First-principles data

Within DFT (r2SCAN), Ag2 Ga3 La2 (#12) is found to have a 4s orbital population per Ga atom (occupied states) of 1.1, an occupied Ga 4s band centre relative to E_F of -6.42 eV, a 4p orbital population per Ga atom (occupied states) of 2.3 and an occupied Ga 4p band centre relative to E_F of -2.52 eV.